Simulation summary

a mean-field microkinetic model on rev-vdW-DF2 (worse than guessing on published processes) run on ruthenium thermal ALD on the Ru(10-15) surface by alternating Ru(CHD)(CO)3 and O2 pulses, doses: 10 Pa for 2 s then 100 Pa for 10 s, with 5 s purges, chd: 1,3-cyclohexadiene (remark: this model missed its lab check; every site acts as a step edge in the model; the precursor already loosens a ligand as it lands; the model has no sink for the precursor's carbon, so any that stays limits growth; saturation is unsure, as dense layers rebuild the surface; no growth of Ru, with solid RuO2 favoured; that may be false, as this functional puts deposition too far uphill) finished: net Ru atom uptake per ALD cycle at 100 °C = 0.00 atoms/nm²